r²SCAN+rVV10 gives SnPtS4 in P3m1, no. 156 (-3% biaxial strain in the (0001) plane, other dimensions held) an effective mass of electrons of 0.52 mₑ. r²SCAN+D4 predicts that As4Te3S3 in Cm (remark: doubtful) has an effective mass of electrons of 0.28 mₑ. DFT (LDA) predicts that ZrTiS6 in P-1 has an effective mass of electrons of 0.83 mₑ. HSE06+D3 gives AlGaSe2 in Cm, no. 8 (remark: doubtful) an effective mass of electrons of 0.45 mₑ. SG4 predicts that C22H12S4 in P-1, no. 2 has an effective mass of electrons of 3.65 mₑ. rSCAN gives CTe2 in Pbcn, no. 60 (at 1 GPa) an effective mass of electrons of 0.53 mₑ. GLLB-SC gives Ba2CdAs2 in Ibam, no. 72 (on the lattice of Ba2MgAs2) an effective mass of electrons of 0.58 mₑ. r²SCAN+D3(BJ) gives C3H6Cl6Si3 in P-1, no. 2 (at 0.5 GPa) (remark: doubtful) an effective mass of electrons of 2.54 mₑ. BEEF-vdW predicts that GeGaSbSe in P3m1 has an effective mass of electrons of 0.32 mₑ. DFT-PBEsol predicts that Ag2ReF6 in P-3m1, no. 164 has an effective mass of electrons of 0.51 mₑ. rVV10 gives C3H5NSe2 in P-1 (on the lattice of C3H5NS2) (remark: doubtful) an effective mass of electrons of 2.96 mₑ. r²SCAN+rVV10 predicts that SbOBr in P4/nmm, no. 129 has an effective mass of electrons of 0.36 mₑ.